Calculated properties

According to r²SCAN, a Zn atom (bonded to 4 O; 2.99 Å from the defect) at an O vacancy (charge +2; the missing O was bonded to 1 In, 1 Ga and 1 Zn; nearest metals In at 1.7 Å, Zn at 2.1 Å, Zn at 3.0 Å, Ga at 3.1 Å and Ga at 3.4 Å) in amorphous InGaZnO₄ (remark: such values missed their lab check; a learned potential made the glass; includes a lasting rearrangement of the glass) has a ⁶⁷Zn NMR quadrupolar coupling parameter C_Q of 22.2 MHz and an electric field gradient asymmetry parameter of 0.86.